Computed values

At the r²SCAN level, a Sc substitutional on Ge in A15 niobium-germanium (doped with 6.25% scandium) shows an electronic density of states near the Fermi level (within about 0.4 eV) of 0.979 states/eV per atom.

According to GGA-PBEsol, orthorhombic MnPdPt₃Zn₃ (#47) has an electronic density of states near the Fermi level (within about 0.4 eV) of 0.286 states/eV per atom, a DOS spin polarization near EF of -4.84 %, an arithmetic mean of the Voigt and Reuss shear moduli of 74.15 GPa, an E_VRH of 197.0 GPa, a maximum zone-centre phonon frequency ω_max of the modelled cell of 229.8 cm^-1 and a highest spin moment of any atom of 3.828 μ_B.

According to TM, a Si substitutional on As (site 1 of 2) in tetragonal As₅Ca₈P (#82) (1 in every 10 substituted) has an electronic density of states near the Fermi level (within about 0.4 eV) of 0.509 states/eV per atom.

At the r²SCAN level, an In substitutional on Si in cubic CSc₃Si (#221) (doped with 12.5% indium) shows an electronic density of states near the Fermi level (within about 0.4 eV) of 0.390 states/eV per atom.

At the WC level, a hexagonal AlCuZr(112̄0) slab (#187) (6.3 Å thin film) shows an electronic density of states near the Fermi level (within about 0.4 eV) of 0.882 states/eV per atom.

At the rVV10 level, Sb substituting for S in TiPt2SSe5 (P3m1) (1 in 4) shows an electronic density of states near the Fermi level (within about 0.4 eV) of 0.377 states/eV per atom.

At the HISS level, Cd substituting for Pd in Pd3In (Pm-3m) (1 in 24) shows an electronic density of states near the Fermi level (within about 0.4 eV) of 0.301 states/eV per atom.

At the HSE03 level, neutral antisite Al on the Ni sublattice (next to 6 Al and 4 Ni) in orthorhombic Al₇CaNi₅ (#44) (26 atoms per supercell) shows an electronic density of states near the Fermi level (within about 0.4 eV) of 0.315 states/eV per atom.

At the r²SCAN level, a neutral Cd vacancy in Ca5Cu2Cd (I4/mcm) (32-atom cell) shows an electronic density of states near the Fermi level (within about 0.4 eV) of 0.688 states/eV per atom.

At the GGA-PBEsol level, an Al substitutional on Ta in rock salt tantalum monocarbide (#225) (doped with 12.5% aluminum) shows an electronic density of states near the Fermi level (within about 0.4 eV) of 0.300 states/eV per atom.

According to HSE, Bi substituting for Sb in InAlPSb (P3m1) (25% Bi) has an electronic density of states near the Fermi level (within about 0.4 eV) of 0.046 states/eV per atom.

According to GGA-PBEsol, Pb substituting for Mo in Nb2MoRu (Fm-3m) (1 in 8) has an electronic density of states near the Fermi level (within about 0.4 eV) of 0.636 states/eV per atom.

According to optB88-vdW, orthorhombic Al₄MoNi₂Ti (#25) has an electronic density of states near the Fermi level (within about 0.4 eV) of 0.679 states/eV per atom.

According to LDA, orthorhombic CaRhZn (#62) has an electronic density of states near the Fermi level (within about 0.4 eV) of 0.435 states/eV per atom.

At the N12-SX level, a Zn substitutional on Fe in monoclinic FeHf₅Sb₂ (#15) (1 in every 4 substituted) shows an electronic density of states near the Fermi level (within about 0.4 eV) of 0.575 states/eV per atom.

At the GGA-PBEsol level, tetragonal Ag₅Bi₂MgSe₈ (#111) (dopant pair: middle) shows an electronic density of states near the Fermi level (within about 0.4 eV) of 0.534 states/eV per atom and a defect pairing energy (negative when pairing is favourable) of 0.026 eV.